DFT results

SnGeSe₂ (Cm) / optPBE-vdW / formation enthalpy: -0.3 eV atom⁻¹
WMo (Fd-3m) / PET-MAD-S 1.6 (machine-learned potential) / formation enthalpy: 0.0 eV atom⁻¹
Hg2SSe (Pmn21) / DFT-PBEsol / formation enthalpy: -0.2 eV atom⁻¹
IrAg₅ (Cmmm) / vdW-DF-cx / formation enthalpy: 0.3 eV atom⁻¹
MnGa₁₂ (Im-3) / DFT-PBEsol / formation enthalpy: 0.0 eV atom⁻¹
K₂NaAuO (P4/mmm) / DFT-HSE06 / formation enthalpy: -0.7 eV atom⁻¹
NiAu₄Cd (P4/mmm) / r2SCAN+rVV10 / formation enthalpy: 0.0 eV atom⁻¹
Mg₂Hg₂STe₃ (Pmm2) / r2SCAN-L / formation enthalpy: -0.6 eV atom⁻¹
TiSi₃C₄ (Pmm2) / AM05 / formation enthalpy: -0.1 eV atom⁻¹
B8 beryllium telluride / RPA@r2SCAN / formation enthalpy: 0.0 eV atom⁻¹
In₃GaN₄ (P-4m2) / DFT (LDA) / formation enthalpy: -0.3 eV atom⁻¹
Ca2RuRhGe2 (P-4m2) / DFT-HSE06 (remark: doubtful: it includes the strain energy of another functional's geometry) / formation enthalpy: -0.8 eV atom⁻¹
Sc₂Se₃ (scandium(III) selenide) (R-3) / DFT-r2SCAN / formation enthalpy: -2.0 eV atom⁻¹
Ga4P2AsSb (P3m1) / mBEEF / formation enthalpy: -0.3 eV atom⁻¹
CaRu₂O₆ (P-31m) / DFT-r2SCAN / formation enthalpy: -1.6 eV atom⁻¹
HgZnSn₂As₄ (I-4) / DFT-HSE06 / formation enthalpy: -0.2 eV atom⁻¹
Cd₅S₄Te (R3m) / DFT-HSE06 / formation enthalpy: -0.7 eV atom⁻¹
CsNbO₃ (cesium niobate) (P4mm) / MS2 (remark: doubtful: it includes the strain energy of another functional's geometry) / formation enthalpy: -2.5 eV atom⁻¹
Ni₂Ga₂Ge (P-3m1) / DFT-r2SCAN / formation enthalpy: -0.3 eV atom⁻¹
Sn₃ZnSe₄ (Amm2) / vdW-DF2 / formation enthalpy: -0.5 eV atom⁻¹
beta-zirconium monosilicide / RPA@r2SCAN / formation enthalpy: -0.9 eV atom⁻¹ [lab value: ZrSi (phase not stated): formation enthalpy = -148 kJ/mol, or -0.767 eV/atom]
Bi2ZrO5 (Cmc21) / DFT-PBEsol / formation enthalpy: -2.0 eV atom⁻¹
CsHg4P2As (P4/mmm) / PBEsol+D3(BJ) / formation enthalpy: 0.0 eV atom⁻¹
LuInV₂O₈ (I-4) / DFT-r2SCAN / formation enthalpy: -2.7 eV atom⁻¹